According to DFT (PBEsol), BaSrPt2Ga3 [Cm, #8] has an enthalpy of formation of -0.73 eV per atom. According to HSE06 hybrid DFT, Y4CPb2 [I4/mmm, #139] (remark: doubtful: it includes the strain energy of another functional's geometry) has an enthalpy of formation of -0.77 eV per atom. According to DFT (PBEsol), TaW4MoC6 [P3m1] has an enthalpy of formation of 0.43 eV per atom. At the r2SCAN meta-GGA level, PtCo3Ga4 [R3, #146] (FM ordering) shows an enthalpy of formation of -0.29 eV per atom. At the DFT (PBEsol) level, La2YNi9 [R-3m, #166] shows an enthalpy of formation of -0.35 eV per atom. At the HSE06 hybrid DFT level, ordered GaP0.75As0.25 [R3m, #160] (remark: doubtful: it includes the strain energy of another functional's geometry) shows an enthalpy of formation of -0.50 eV per atom. At the HSE06 hybrid DFT level, InAl2GaP3As [Pm, #6] (remark: doubtful: it includes the strain energy of another functional's geometry) shows an enthalpy of formation of -0.54 eV per atom. At the DFT-LDA level, CdBi2O6 [C2/m, #12] (remark: doubtful: it includes the strain energy of another functional's geometry) shows an enthalpy of formation of -1.02 eV per atom. According to r2SCAN meta-GGA, HgPb3Se2Te2 [Cmmm, #65] has an enthalpy of formation of -0.44 eV per atom. According to r2SCAN meta-GGA, TiNiSi2 [Pmn2_1, #31] has an enthalpy of formation of -0.55 eV per atom. According to PET-OMat-S (machine-learned potential), Co2AuSn [P4/mmm, #123] has an enthalpy of formation of 0.11 eV per atom. At the mBEEF level, CsCl-type NpAs [Pm-3m] shows an enthalpy of formation of -0.31 eV per atom. According to HSE06 hybrid DFT, InBi (indium monobismuthide) [P2/m, #10] (ordering with P2/m symmetry, 42% of pairs unlike) (remark: doubtful: it includes the strain energy of another functional's geometry) has an enthalpy of formation of 0.05 eV per atom. According to DFT (PBEsol), VCrMoMn [P4_2/mmc, #131] has an enthalpy of formation of -0.06 eV per atom. According to r2SCAN meta-GGA, V6C3B [R3, #146] has an enthalpy of formation of -0.54 eV per atom. At the DFT-LDA level, AlB4NP4 [R3m, #160] (remark: doubtful: it includes the strain energy of another functional's geometry) shows an enthalpy of formation of -0.21 eV per atom. According to PET-OMat-S (machine-learned potential), In3Ga2P2Sb3 [R3m, #160] has an enthalpy of formation of -0.10 eV per atom. At the rMS-RPBEl level, Pt3Ag5 [R-3m, #166] shows an enthalpy of formation of 0.00 eV per atom. According to DFT (PBEsol), BaFeCoP2 [F222, #22] has an enthalpy of formation of -0.95 eV per atom. According to SevenNet-0 (machine-learned potential), Cd2Hg2STe3 [P3m1, #156] has an enthalpy of formation of -0.32 eV per atom. According to r2SCAN meta-GGA, YbFe2O4 [C2/m, #12] has an enthalpy of formation of -2.28 eV per atom. At the rev-vdW-DF2 level, HfPtS4 [P-3m1, #164] shows an enthalpy of formation of -1.10 eV per atom. At the OFR2 level, HfZr2VN4 [C2] (spins ferromagnetic) (remark: doubtful: it includes the strain energy of another functional's geometry) shows an enthalpy of formation of -1.77 eV per atom. According to DFT-LDA, Ta2MoGe2Si4 [C222, #21] (remark: doubtful: it includes the strain energy of another functional's geometry) has an enthalpy of formation of -0.44 eV per atom.